First-principles data

CHCCCHO_ads on molybdenum (110) / rev-vdW-DF2 / nearest surface Mo distance from adsorbate C: 2.14 Å / nearest surface Mo distance from adsorbate O: 2.12 Å / max. C-H bond length (adsorbate): 1.10 Å / max. C-C bond length (adsorbate): 1.43 Å / C–O bond length in the adsorbate: 1.38 Å
S substituting for Ni at the coincidence interface of NiAl(110) with bcc Ta(110), one solute atom per 0.70 nm², matched at 2:3 surface cells, rotated by 0°, Ta strained by 0.1% and 0.1% / DFT (r2SCAN) (remark: not checked against measurements; an idealized interface, with no sites tried inside the Ta; the solute relaxes over 1 Å off that site) / E_seg at the most stable segregation site, relative to a substitutional site in bulk NiAl (negative if bound): -2.48 eV
bare ruthenium(0001), reaction C4H10O3P* + H2O → BuPO3H2 + OH* at a full inhibitor layer of butylphosphonic acid (bound by BuPO3H2 → PC4H10O3* + ½ H2; 5.7 per nm²), 1.57 nm² cell / r2SCAN+rVV10 (remark: this method missed its lab check on layers' densities and losses; a higher saddle may lie on the way; a lower path may exist) / E_TS relative to the separated reactants: 1.11 eV
the gas-phase dissociative electron attachment e⁻ + MoCl5(SH) → MoCl4(SH) + Cl⁻ / r2SCAN-D4//ωB97X-D3(BJ) (remark: not checked against measurements) / thermochemical reaction threshold ΔE(0 K): -2.23 eV
gas-phase dissociation ZrCl(OMe) → ZrCl + OCH3 / B2GP-PLYP-D3(BJ)//ωB97X-D3(BJ) (remark: not checked against measurements; a ground state's spin is unsure) / bond cleavage energy at 0 K: 5.39 eV
adsorbate-free Si(001)-(2x1), band of the symmetric Si-H stretch of SiH3 bonded to Ge (one mode per cell) at the reacting site after the step SiH4(g) → SiH3* + H* (at neighbouring atoms of two dimers in one row (bare Si and bare Ge)), 2.4 nm² cell / r2SCAN+rVV10 (remark: not checked against measurements; this method's intensities are noisy on Si and Ge, and weak ones by twofold or more; the product may have lower forms) / out-of-plane IR intensity per cell: 21 km/mol
slab of Si0.5Ge0.5(100)-(2×1) with each dimer atom's dangling bond saturated by one Cl and a further 19.6 O atoms adsorbed per nm², removal of one surface atom as GeO(g), 1.23 nm² cell / RPBE//r2SCAN+rVV10 (remark: not checked against measurements; a rebuilt layer, which a real surface needn't reach; an upper bound; one random arrangement of the alloy) / removal energy at the easiest site found, with any ligands taken from the surface: 1.86 eV
hydroxylated m-ZrO2(-111) with 4.5 bridging OH/nm², reaction [C5H7O2]* + MoO2Cl2 → Cl* + [C5H7O2]MoO2Cl* at a full inhibitor layer of acetylacetone (enol) (bound by Hacac + OH* → C5H7O2* + H2O; 3.0 per nm²), less one molecule per cell,, 1.33 nm² cell / optB88-vdW//r2SCAN+rVV10 (remark: not checked against measurements; the reference layer relaxed to a lower form) / E_TS relative to the separated reactants: -0.28 eV / activation barrier relative to the adsorbed state: 1.09 eV / adsorbed-product state energy with respect to the isolated reactants: -0.61 eV
amorphous InGaZnO4 of low density (4.75 g/cm³), H atom (neighbours Ga at 1.53 Å (which has 3 O); nearest O at 2.73 and 2.89 Å; H at 2.00 Å) at an O vacancy holding two H (charge 0; as two H on metals; the missing O was bonded to 1 In, 1 Ga and 1 Zn; nearest metals Ga at 2.0 Å, Zn at 2.2 Å, In at 2.2 Å, Ga at 3.0 Å and Zn at 3.7 Å) / DFT (r2SCAN) (remark: such values missed their lab check, which had only other elements; a learned potential made the glass) / ²H NMR quadrupolar coupling parameter C_Q: 0.083 MHz / EFG asymmetry parameter η: 0.02
Al(CH3CH(CH2)CH3)2Cl* → Al(CH3CH(CH2)CH3)Cl* + CH3CH(CH2)CH3* on the Al/Ni-terminated NiAl(110) surface / harmonic transition-state theory on r2SCAN+rVV10//rev-vdW-DF2 (remark: the same calculation in rev-vdW-DF2 missed its lab check on barriers) / log10(k_f/s⁻¹) at 200 °C: 9.6 / log10(k_f/s⁻¹) at 300 °C: 10.1 / log10(k_f/s⁻¹) at 400 °C: 10.5 / log10 of the reverse rate constant in s⁻¹ at 300 °C, per site at unit coverages: 9.3 / log10 γ at 300 °C, γ = reaction probability per gas-surface collision: 0.0
wurtzite GaN with 25% Sc on the cation sublattice, stress-free, one quasi-random Ga36Sc12N48 cell / r2SCAN+rVV10 (remark: this method missed its lab check) / optical dielectric constant normal to the c-axis: 5.67 / out-of-plane optical dielectric constant (parallel to c): 5.83
atomic F adsorbed on hydroxylated α-Al2O3(1-102), with 4.1 terminal OH and 4.1 bridging OH per nm², coverage 0.82 per nm² / ωB97M-V//r2SCAN+rVV10 (remark: not checked against measurements; a bond of the surface opens) / adsorption energy, negative when adsorption is favourable: -2.91 eV / adsorption energy using one-half the total energy of free F2 as the zero: -2.09 eV
reaction RhOBr2(g) + e⁻ → RhBr2(g) + O⁻(g) / PBE0-D3(BJ)//ωB97X-D3(BJ) (remark: not checked against measurements) / thermochemical reaction threshold ΔE(0 K): 2.10 eV
atomic O adsorbed on TiN(111), with a full layer of NH in the places of the next N, coverage 1.08 per nm² / RPBE (remark: not checked against measurements; an idealized termination; a bond of the surface opens) / adsorption energy, negative when adsorption is favourable: -5.08 eV / adsorption energy using one-half the total energy of free O2 as the zero: -2.17 eV
the gas-phase dissociative electron attachment e⁻ + Mo(MeCp)(CO) → Mo(CO)⁻ + MeCp / PBE0-D3(BJ)//ωB97X-D3(BJ) (remark: not checked against measurements; a ground state's spin is unsure) / thermochemical reaction threshold ΔE(0 K): 3.19 eV
amorphous oxide with a metal composition of In:Ga:Zn = 3:1:2, O atom (of a hydroxyl; neighbours Ga at 1.92 Å (which has 5 O), Zn at 2.07 Å (4 O), In at 2.52 Å (5 O); H at 0.992 Å; 0.99 Å from the defect) at interstitial H (charge +1; as a hydroxyl; nearest metals Zn at 2.3 Å, Ga at 2.4 Å, Zn at 2.7 Å, In at 2.8 Å and Ga at 2.9 Å) / LAK with a full core hole on r2SCAN geometries (remark: such values missed their lab check; a learned potential made the glass) / shift in the O K-edge absorption threshold with respect to the same atom without the defect: 2.12 eV / shift in the center of gravity of the O K-edge absorption relative to the same atom without the defect: 0.87 eV